Within DFT-PBEsol, GaAl4As2Sb3 (space group R3m) is found to have a Hill shear modulus of 32.76 GPa, a Young's modulus (Voigt–Reuss–Hill average) of 82.94 GPa, a second-order elastic constant C11 of 108.0 GPa and a second-order elastic constant C12 of 36.69 GPa. MnCoFe6Ni16 (space group Cmmm, No. 65) was studied in PET-OMat-S (machine-learned potential), where its Hill shear modulus equals 88.64 GPa, its Young's modulus (Voigt–Reuss–Hill average) equals 226.9 GPa, its highest Γ-point phonon frequency of the simulation cell equals 313.2 cm^-1, its mixing enthalpy with respect to Fmmm MnFe3Ni8 and Fmmm CoFe3Ni8 equals -0.017 meV atom⁻¹, its isotropic Poisson ratio (VRH) equals 0.280 and its polycrystalline P-wave velocity equals 5.789 km/s. Within PET-MAD-S 1.6+D3(BJ) (machine-learned potential), FrAgSnCl5F (space group P1) (remark: doubtful: it relaxed to a cell whose proportions differ from the given one's by over 8%) is found to have a Hill shear modulus of 6.52 GPa, a Young's modulus (Voigt–Reuss–Hill average) of 17.30 GPa, a highest Γ-point phonon frequency of the simulation cell of 513.8 cm^-1, a mixing enthalpy with respect to P312 FrAgSnF6 and P312 FrAgSnCl6 of -33.45 meV atom⁻¹, an isotropic Poisson ratio (VRH) of 0.328 and a polycrystalline P-wave velocity of 2.476 km/s. Within SevenNet-l3i5 (machine-learned potential), Sc2ZrN3 (space group Immm, No. 71) is found to have a Hill shear modulus of 131.6 GPa, a Young's modulus (Voigt–Reuss–Hill average) of 326.0 GPa, an isotropic Poisson ratio (VRH) of 0.239, a polycrystalline P-wave velocity of 8.547 km/s, a transverse sound velocity vt of the polycrystalline aggregate of 5.008 km/s and a Debye temperature ΘD from the average sound velocity of 726.7 K.